First-principles data

PBEsol on HSE06 geometries run on HfZrO4 (space group Pc), Al on Hf's site next to Al on Hf's site, polar orthorhombic phase, Hf and Zr in alternate (001) planes, charge -1, spin 1/2, about C1 symmetry, nucleus: O with 1 Al at 1.86 Å and 1 Zr at 2.22 Å, with the most spin (remark: this charge is never the stable one) finished: isotropic ¹⁷O hyperfine coupling a = -27.6 MHz, axial ¹⁷O hyperfine coupling b (A∥ = a + 2b) = -91.8 MHz, quadrupole coupling eQVzz/h of ¹⁷O = -9.20 MHz, net spin on the atom (in its Voronoi cell) = 0.601 electrons
HSE06 run on alpha-Al2O3 (space group R-3c), C on O's site next to F on O's site, charge +1, spin 1, about C1 symmetry, nucleus: O with 4 Al at 1.86 to 1.98 Å, 2.72 Å from the atom with the most spin (remark: the ground state is unsure) finished: isotropic ¹⁷O hyperfine coupling a = -12.0 MHz, axial ¹⁷O hyperfine coupling b (A∥ = a + 2b) = -3.29 MHz, quadrupole coupling eQVzz/h of ¹⁷O = 2.21 MHz, field-gradient asymmetry η = 0.47, net spin on the atom (in its Voronoi cell) = 0.040 electrons, net s spin on the atom (in its PAW sphere) = 0.003 electrons
HSE06 run on baddeleyite-type HfO₂, Sn on the Hf site adjacent to Ti on the Hf site, charge +1, spin 1/2, about C1 symmetry, nucleus: O with 1 Ti at 2.06 Å, 1 Hf at 2.23 Å and 1 Sn at 2.27 Å, with the most spin finished: isotropic ¹⁷O hyperfine coupling a = -48.0 MHz, axial ¹⁷O hyperfine coupling b (A∥ = a + 2b) = -123 MHz, quadrupole coupling eQVzz/h of ¹⁷O = -13.6 MHz, field-gradient asymmetry η = 0.22, net spin on the atom (in its Voronoi cell) = 0.836 electrons, net s spin on the atom (in its PAW sphere) = 0.012 electrons
r²SCAN on HSE06 geometries run on monoclinic ZrO₂ (space group P2₁/c, no. 14), In on the Zr site, charge +1, spin 1, about C1 symmetry, nucleus: O with 2 Zr at 2.17 to 2.32 Å and 1 In at 2.21 Å, with the most spin (remark: a lower, rearranged state exists; in a test radical the isotropic part was over 25% off the all-electron value) finished: isotropic ¹⁷O hyperfine coupling a = -43.7 MHz, axial ¹⁷O hyperfine coupling b (A∥ = a + 2b) = -53.9 MHz
HSE06 run on C-type Y₂O₃, Bi on the Y site, charge +1, spin 1/2, on the Y site with 6 O at a mean 2.28 Å, about S6 symmetry, nucleus: O with 4 Y at 2.24 to 2.33 Å, 4.7 Å from the atom with the most spin, mean of 6 alike (remark: this charge is never the stable one) finished: isotropic ¹⁷O hyperfine coupling a = -1.27 MHz, axial ¹⁷O hyperfine coupling b (A∥ = a + 2b) = -0.80 MHz, quadrupole coupling eQVzz/h of ¹⁷O = -0.80 MHz, field-gradient asymmetry η = 0.51, net spin on the atom (in its Voronoi cell) = 0.005 electrons, net p spin on the atom (in its PAW sphere) = 0.004 electrons